Computed values

La2Ir4ZnSi3 (No. 115) | r²SCAN | intensity reflection coefficient at 450 nm: 45 % | intensity reflection coefficient at 550 nm: 52 % | intensity reflection coefficient at 633 nm: 53 % | intensity reflection coefficient at 650 nm: 53 %
LiBaNpF8 (No. 1) | r2SCAN+U | depth of the opposite-spin VBM below the overall VBM: 0.93 eV | energy separation between the spin-up and spin-down conduction band minima: 1.03 eV
TiFeP (P-62m) | r²SCAN | plasma frequency: 1.85 eV | Fermi-surface rms average of v_F: 1.91 ×10⁵ m/s | ρλ: 29.8 ×10⁻¹⁶ Ω m² | lowest free-carrier plasma energy: 1.24 eV | maximum plasma frequency: 2.69 eV | ρλ product along the best axis: 15.5 ×10⁻¹⁶ Ω m²
GaPoCl (No. 58) | r2SCAN+rVV10 shifted to the HSE06 gap | long-wavelength refractive index: 2.62 | high-frequency dielectric constant ε_∞: 6.87 | n at 589 nm: 2.95 | long-wavelength birefringence: 0.371 | birefringence at a wavelength of 589 nm: 0.704 | direct optical absorption onset E_onset at 1 μm⁻¹: 2.25 eV
Nb2V4Si3C3 (C2/c) | r²SCAN | calculated VBM–CBM gap: 0.00 eV
LaScMgIn (No. 216) | r²SCAN | cell volume per atom: 26.6 Å³/atom
C6H14N8O4S2 (No. 15) | r2SCAN + spin-orbit coupling | VB spin splitting: 0.00 meV | spin-splitting coefficient α_VB: 0.00 eV Å | conduction band spin-splitting energy: 0.00 meV | conduction-band spin-splitting coefficient α: 0.00 eV Å
BaSb2 (No. 7) | r2SCAN+rVV10 | ΔH_f: -0.85 eV atom⁻¹
Y5Mg3 (P4/mmm) | r²SCAN (remark: metallic, and in good metals electrons carry most of the heat) | bulk/shear modulus ratio: 1.62 | longitudinal sound velocity: 4.61 km/s | speed of sound (transverse waves): 2.68 km/s | average acoustic velocity: 2.98 km/s | θ_D: 287 K | minimum phonon thermal conductivity: 0.58 W/m·K
ScCrTeO6 (No. 163) | HSE | calculated smallest valence-to-conduction band separation at the same k-point: 4.24 eV | calculated band gap including spin-orbit coupling: 4.12 eV
C5H10Cl2O2 (No. 9) | r2SCAN+rVV10 | effective mass of holes at an angle of 8° to [10−1]: 6.7 mₑ | m_h* along b: 19 mₑ | effective mass of holes at an angle of 5° to [101]: 38 mₑ
Ta3Nb4W2 (No. 12) | r²SCAN | N_5d(E_F) of Ta in states/(eV·Ta atom): 0.85 | N_4d(E_F) of Nb in states/(eV·Nb atom): 1.02 | N_5d(E_F) of W in states/(eV·W atom): 0.67